First-principles data

| Compound | Symmetry | System | Method | Remark | Result |
|---|---|---|---|---|---|
| hydroxylated alpha-Al2O3 (0001) carrying 15.3 × 10¹⁴ bridging OH/cm² | - | band of the Mo-O stretch of O bonded to Al and Mo (one mode per cell) at the reacting site after the step O-MoCl4* + H2O → O-MoCl3(OH)* + HCl (earlier: MoCl5 binds at O-H and loses Cl as HCl), 1.4 nm² supercell | rev-vdW-DF2 | the product may have lower forms | mean length of the bonds involved in the stretch 1.743 Å |
| amorphous 1:4:1 indium-gallium-zinc oxide | - | O atom (bonded to 1 In and 2 Ga; 3.42 Å from the defect) at interstitial H (charge -1; as a hydroxyl; nearest metals Zn at 2.4 Å, Ga at 2.4 Å, Ga at 2.4 Å, Ga at 2.5 Å and Ga at 2.7 Å) | HSE06 on r2SCAN geometries | such values missed their lab check; a learned potential made the glass; metals trap two of the electrons, and in HSE06 such forms are almost never as stable as charge +1; includes a lasting rearrangement of the glass | ¹⁷O quadrupolar coupling constant C_Q 4.66 MHz |
| Ge(100)-(2×1), with one Cl on each dimer atom | - | etch step (*Ge)2(*GeCl)GeCl + H2O(g) → (*Ge)2(*GeCl)Ge(OH) + HCl(g) (H2O replacing Cl), 1.28 nm² cell | HSE06-D3(BJ)//r2SCAN+rVV10 with a ωB97M-V cluster correction | r2SCAN+rVV10 missed its lab check on barriers | TS energy relative to isolated reactants 0.41 eV; reverse activation energy relative to the adsorbed products 0.05 eV |
| a single Al adatom at a close-packed step of Au(100) | - | - | transition-state theory on r2SCAN+rVV10 | this method missed its lab check on barriers | hop frequency per pathway for crossing the descending step at 25 °C 2.3e-05 s⁻¹; hop frequency per pathway for crossing the descending step at 100 °C 0.076 s⁻¹; hop frequency per pathway for crossing the descending step at 250 °C 790 s⁻¹; hop frequency per pathway for crossing the descending step at 400 °C 130000 s⁻¹ |
| wurtzite ZnO with Cd on 8.33% of the cation sites | - | (0001) film at +2% biaxial strain, one quasi-random Zn44Cd4O48 cell, single domain | DFT (PBEsol) | not checked against measurements; the gap is narrow, which makes responses unsure | elastic constant C11 189 GPa; elastic constant C12 111 GPa; elastic constant C13 100 GPa; elastic constant C33 167 GPa; elastic constant C44 38 GPa |
| α-cristobalite SiO2(101) at a single-silanol coverage of 4.9 groups/nm² | - | etch step (*O)SiF2(CH3) + HF(g) → *OH + SiF3(CH3)(g) (HF breaking the last Si-O back bond), 1.63 nm² supercell | transition-state theory on HSE06-D3(BJ)//r2SCAN+rVV10 | r2SCAN+rVV10 missed its lab check on barriers | decadic logarithm of the barrier-crossing frequency per vacant site in s⁻¹ from the gas at 1 Torr and 25 °C -9.9; decadic logarithm of the barrier-crossing frequency per vacant site in s⁻¹ from the gas at 1 Torr and 250 °C -4.8; decadic logarithm of the barrier-crossing frequency per vacant site in s⁻¹ from the gas at 1 Torr and 600 °C -2.0; log10 of the rate constant in s⁻¹ for reaction from the adsorbed state at 25 °C -8.4; log10 of the rate constant in s⁻¹ for reaction from the adsorbed state at 250 °C 0.3; log10 of the rate constant in s⁻¹ for reaction from the adsorbed state at 600 °C 4.9 |
| gaseous InHBr | - | name: bromohydridoindium | binary-encounter-Bethe (BEB) theory on G0W0 levels//ωB97X-D3(BJ) | this method missed its lab check | peak electron-impact TICS 9.51 Å² |
| SiO2 on Si0.75Ge0.25(110) strained to the silicon lattice | - | Si dangling bond (backed by three Si, a centre of the Pb family) near the interface, 0.7 Å into the Si0.75Ge0.25 from interface 2, total charge 0, reaction: Si• + HF → Si-F + H | HSE06 + transition-state theory with a kT/h prefactor | one path at one site in one model; the released atom ends up bonded, not free; not checked against measurements | lg(k_f/s⁻¹), ZPE-corrected, at 125 °C 2.8; lg(k_f/s⁻¹), ZPE-corrected, at 400 °C 7.1; common logarithm of the zero-point-corrected back-reaction rate in s⁻¹ at 125 °C -1.1; common logarithm of the zero-point-corrected back-reaction rate in s⁻¹ at 400 °C 4.8 |
| divanadium nitride | P-31m | Si_V, element-rich limits at μ_i = μ_i(pure element) or where a vacancy formation energy reaches zero, other compounds neglected | optB86b-vdW on r2SCAN geometries | not checked against measurements | Si impurity formation energy in the V-rich limit, referenced to bulk Si 2.53 eV; Si impurity formation energy in the N-rich limit, referenced to bulk Si 0.88 eV |
| fluorinated bixbyite In2O3(111), with 3.4 F per nm² | - | ligand transfer F* + AlCl(CH3)2 → CH3* + AlFCl(CH3), which hands CH3 to a top In atom (originally bonded to 3 O and 3 F; already with 2 CH3 in place of as many F; already 2.7 Å from its original site), 1.78 nm² cell | transition-state theory on HSE06-D3(BJ)//r2SCAN+rVV10 | r2SCAN+rVV10 missed its lab check on barriers; the barrier may be largely the molecule's release from another site; the products lie above the transition state; the reagent may bind far more strongly at the surface's O | log10 of the rate constant (s⁻¹) from the adsorbed state at 150 °C -7.1; log10 of the rate constant (s⁻¹) from the adsorbed state at 250 °C -3.4; log10 of the rate constant (s⁻¹) from the adsorbed state at 350 °C -0.9 |
| RuHF4(a) → RuF4(a) + H(a) on RuAl(110)-Al/Ru | - | - | r2SCAN+rVV10//rev-vdW-DF2 | this method puts whole depositions too far uphill; the energy of spin polarization is rev-vdW-DF2's; the slab's lower magnetic state isn't used | reaction energy at infinite separation of the adsorbed species -0.76 eV |
| pristine aluminum (111) substrate | - | C atom (in C2H6N; bonded to 3 H and N; one of 2 alike) of the adsorbed product of the step Hf(NMe2)4 → Hf(NMe2)3* + NMe2*, adsorbate coverage of 0.91 per nm² | PBEsol ΔSCF on r2SCAN+rVV10 geometries | not checked against measurements; the product may have lower forms | core-level C 1s binding-energy shift (relative to C bonded to 3 H and N in gaseous Hf(NMe2)4, a mean over 8 such atoms, after adding the adsorbate-free surface's work function) -1.19 eV |
| monoclinic zirconia | P21/c | Cd_Zr, N↑ − N↓ equivalent to 0 μB at q = 0 and 1 μB at q = -1 | HISS | a lower electronic state was found; one charge is never the lowest (negative U); one vibration describes it poorly; from an extrapolated curve; such values missed their lab check | dimensionless Huang–Rhys coupling constant S for the defect relaxing in charge state -1 from its charge 0 geometry 140 |
| reaction NiCp(NO)* → Ni(cyclo[CCHCHCHCH])(NO)* + H* on Si-terminated NiSi2(111) precovered with 7.8 Cl per nm² | - | 1.15 nm² surface supercell | rev-vdW-DF2 | this method missed its lab check on clean surfaces' barriers; the surface itself rearranges; the layer rearranges into a higher form than its reference, and a lower one may exist; it binds differently on the clean surface | TS energy shift, covered minus clean surface, gas-referenced 2.24 eV |
| molybdenum at the Σ5 (310)[001] symmetric tilt grain boundary in bcc tungsten | - | W substitutional site, 2.1 Å off the boundary plane, 1 solute/0.79 nm² | DFT (r2SCAN) | this method missed its lab check | segregation energy from substitutional solution in bulk tungsten (negative when the solute is bound) -0.04 eV |
| Re(0001) with a terrace F density of 8.6 per nm² | - | etch step *ReF4 + *F → ReF5(g) (the Re is an adatom, and takes F from the terrace), surface unit cell of 1.05 nm² | RPBE//r2SCAN+rVV10 | not checked against measurements; the open-shell product is less sure; the reference surface relaxed to a lower form; the surface rearranged as it relaxed | max_(i<j) (E_j − E_i) along the reaction path, including desorption 1.13 eV |
| amorphous 5:1:3 indium-gallium-zinc oxide | - | Zn atom (bonded to 4 O; 3.80 Å from the defect) at interstitial H (charge +1; as a hydroxyl; nearest metals Zn at 2.4 Å, Ga at 2.4 Å, In at 2.4 Å, In at 2.5 Å and Zn at 2.6 Å) | DFT (r2SCAN) | not checked against measurements; a learned potential made the glass; without the cell's charged background, about 0.2 eV higher per unit of positive charge; with the core hole its sign may differ | initial-state Zn 1s core-level binding energy shift relative to the Zn average in the defect-free film 0.40 eV; initial-state ΔBE(Zn 1s) vs. the same atom without the defect 0.06 eV |
| Hf/Hf(0001), single adatom at an A-type step | - | - | DFT (PBEsol) | the same calculation in r2SCAN+rVV10 missed its lab check on metal adatoms | adatom adsorption energy at the lower step edge, referenced to the isolated atom (negative if bound) -6.525 eV |
| TiAlN2 | I41/amd | Cl hopping between interstitial positions, resting configuration: Cl substituting for N, displaced N atom pushed off its site, maximum-diffusivity direction within the (001) plane, P_Cl2 = 1 bar, dilute solution assumed, no compound formed | r2SCAN+rVV10 + harmonic transition-state theory on rescaled r2SCAN geometries and vibrations | not checked against measurements; the small cell strains the interstitial, raising its energy; the small cell strains the saddle, raising its energy; a lower path may have been missed | log₁₀ of the permeability Φ (atoms m⁻¹ s⁻¹) at 100 °C -132.7; log₁₀ of the permeability Φ (atoms m⁻¹ s⁻¹) at 400 °C -66.0; log₁₀ of the permeability Φ (atoms m⁻¹ s⁻¹) at 800 °C -35.0 |
| the gas-phase ligand exchange Ti(N(CH3)2)4 + SiH(CH3)3 → TiH(N(CH3)2)3 + Si(CH3)3(N(CH3)2) | - | - | transition-state theory with Eckart tunneling on PW6B95-D3(BJ)//ωB97X-D3(BJ) | not checked against measurements; a lower saddle may exist | common logarithm of the high-pressure limiting rate coefficient in cm³ molecule⁻¹ s⁻¹ at 100 °C -26.3; common logarithm of the high-pressure limiting rate coefficient in cm³ molecule⁻¹ s⁻¹ at 200 °C -24.3; common logarithm of the high-pressure limiting rate coefficient in cm³ molecule⁻¹ s⁻¹ at 300 °C -22.9; common logarithm of the high-pressure limiting rate coefficient in cm³ molecule⁻¹ s⁻¹ at 400 °C -21.9 |
| SiH2Cl2 on the AlN(0001) surface with 3/4 ML OH and 1/4 ML H2O on the top Al atoms | - | adsorbed without dissociation, 1.00/nm² | r2SCAN+rVV10 | the slab has an unscreened polarization field; the surface is metastable, as it has a lower form; at best metastable, as a reacted form is lower in r2SCAN+rVV10; a bond of the surface opens | total Bader charge summed over the adsorbate atoms, net of nuclear charge 0.08 e; change in vacuum level on adsorption 1.11 eV |
| P-4m2 InAlP2 with 6.8×10²⁰ Mg atoms/cm³ occupying 6.25% of the In positions | - | neutral dopants arranged periodically in an ordered alloy, fixed undoped r2SCAN cell, without spin-orbit interaction | DFT (r2SCAN) | not checked against measurements | doped-to-undoped band velocity ratio at the Fermi surface, corrected for supercell band folding 0.95; Bloch character of the unfolded band at the Fermi energy 96 %; site-projected band weight on Mg (Fermi surface) 0.6 %; Fermi-surface band character from the original atom on the dopant site, before substitution 1.1 % |
| HZO | Pc | (Al_Zr + Ga_Hf) complex, polar orthorhombic phase, Hf and Zr in alternate (001) planes, charge -1, spin 1/2, about C1 symmetry, nucleus: O with 1 Al at 1.98 Å, 1 Zr at 2.02 Å and 1 Hf at 2.10 Å, 2.52 Å from the atom with the most spin | DD-PBE0 on HSE06 geometries | this charge is never the stable one | ¹⁷O hyperfine coupling (A_xx + A_yy + A_zz)/3 -11.7 MHz; anisotropic part b of the ¹⁷O hyperfine interaction (A∥ = a_iso + 2b) -10.4 MHz; ¹⁷O NQCC -1.48 MHz; local spin population from Voronoi analysis 0.059 electrons |
| ligand-exchange pathway from CuI + AlH(CH3)2 to CuH + Al(CH3)2I in the gas phase | - | - | ωB97X-D3(BJ) | - | reacting Cu-I bond length in reactant 1 2.37 Å; Cu–I Mayer bond order in the first reactant (reacting bond) 1.04; Hirshfeld atomic charge on copper in reactant 1 0.36 e; second reactant's reacting Al–H bond length 1.59 Å; Mayer's bond order for the reacting aluminum-hydrogen bond in the second-listed reactant 0.94; Hirshfeld (stockholder) charge of aluminum in the second reactant 0.55 e |
| the reaction SiH2I2* → SiH2I* + I* on Si-terminated NbSi2(10-12) precovered with 16.3 F per nm² | - | 1.53 nm² cell | r2SCAN+rVV10//rev-vdW-DF2 | the same calculation in rev-vdW-DF2 missed its lab check on clean surfaces' barriers; the surface itself rearranges; the layer rearranges into a higher form than its reference, and a lower one may exist; an adsorbed state may be short-lived; the layer has a lower arrangement that the search missed; may include a further rebuilding of the surface; only an estimate, as no saddle converged | reverse activation barrier from the separately adsorbed products 1.32 eV |
| gaseous BF(NH3) | - | name: amminefluoroboron | binary-encounter-Bethe (BEB) theory on G0W0 levels//ωB97X-D3(BJ) | not checked against measurements | total cross section for ionization by electron impact at 10 eV 0.0280 Å²; total cross section for ionization by electron impact at 12 eV 0.340 Å²; total cross section for ionization by electron impact at 15 eV 0.972 Å²; total cross section for ionization by electron impact at 20 eV 2.10 Å²; total cross section for ionization by electron impact at 30 eV 4.06 Å²; total cross section for ionization by electron impact at 50 eV 5.81 Å² |
| amorphous 2:3:1 indium-gallium-zinc oxide | - | O atom (bonded to 1 In and 2 Ga; 2.37 Å from the defect) at interstitial H (charge -1; as H on metal; nearest metals Ga at 1.5 Å, Ga at 2.5 Å, Ga at 2.7 Å, In at 2.9 Å and In at 3.2 Å) | LAK on r2SCAN geometries | such values missed their lab check; a learned potential made the glass; usually not the lowest form at this charge | ¹⁷O quadrupolar coupling constant C_Q 4.27 MHz |
| pristine tantalum (110) substrate | - | surface Ta atom (bonded to 10 Ta, and to C and Ru of the adsorbate; level with the adsorbate-free surface's top heavy atom; one of 3 alike) beside the adsorbed product of the step Ru(dmbd)(CO)3 → Ru(dmbd)(CO)2* + CO* (dmbd = 2,3-dimethylbutadiene), adsorbate coverage of 0.81 per nm² | r2SCAN+rVV10 | the product may have lower forms | shortest Ta–Ta bond length 2.77 Å; d_max(Ta–Ta) 3.48 Å; bond length between surface Ta and adsorbate C 2.13 Å; bond length between surface Ta and adsorbate Ru 2.74 Å |
| wurtzite gallium nitride | - | (Fe_Ga + V_Ga) complex, N↑ − N↓ equivalent to 5 μB at q = -1 and 6 μB at q = -2 | DD-r2SCAN | may be a broken-symmetry spin state; the spin is unsure | configuration-coordinate difference ΔQ between the q = -1 and q = -2 equilibrium geometries 1.30 amu^½ Å; max. atomic displacement, -1/-2 0.09 Å |
| decomposition of adsorbed SiF2N(CH3)2 to adsorbed N(CH3)2 and adsorbed SiF2 on Si/Ti-terminated Ti5Si3(0001) | - | - | harmonic transition-state theory on r2SCAN+rVV10//rev-vdW-DF2 | the same calculation in rev-vdW-DF2 missed its lab check on barriers; run without spin, with rev-vdW-DF2's change with spin added; the program warned about an electronic state; the barrier may be too low, as DFT didn't follow the whole path | log10 of the rate constant of the forward reaction in s⁻¹ at 200 °C -1.7; log10 of the rate constant of the forward reaction in s⁻¹ at 300 °C 0.9; log10 of the rate constant of the forward reaction in s⁻¹ at 400 °C 2.7; log10 k_b (s⁻¹ per site, unit coverages) at 300 °C 0.8 |
| reaction AlH3(N(CH3)3)* → AlH3* + N(CH3)3* on Al-terminated γ-TiAl(110) precovered with 8.8 Cl per nm² | - | 1.37 nm² surface supercell | rev-vdW-DF2 | this method missed its lab check on clean surfaces' barriers; the layer has a lower arrangement that the search missed; the surface itself rearranges; counts from the reactant's rearranged layer; the search may have missed a lower arrangement of the layer; may include a further rebuilding of the surface; the layer is metastable; only an estimate, as no saddle converged | E_TS relative to the gas-phase reactant -0.83 eV; TS energy shift, covered minus clean surface, gas-referenced 0.06 eV |
| Si(100)-(2×1), with one OH and one H on each dimer, and every OH on the same side of the row | - | one impact of a neutral 25 eV Ar atom, incident along the normal, aimed at a point 0.1 Å from the highest Si atom, on a line that passes 0.97 Å from H 2.0 Å above the top and 0.73 Å from O 1.5 Å above the top, slab at 0 K | PBEsol on r2SCAN geometries | not checked against measurements; a longer run might end differently; one trajectory, not a mean | residual energy change ΔE (relaxed slab and departed species at rest minus unperturbed slab and free projectile) 3.15 eV |